Ga12BiAs11 (space group P3m1, no. 156) was studied in r²SCAN, where its bulk modulus equals 69 GPa.
Within r2SCAN+rVV10, Nb6I13F (space group C222_1, no. 20) is found to have a bulk modulus of 16 GPa.
Cs7GeAs7S15 (space group P1) was studied in r2SCAN+rVV10, where its bulk modulus equals 13 GPa.
Within r²SCAN, La3Ge5 (space group P-62c) is found to have a bulk modulus of 72 GPa.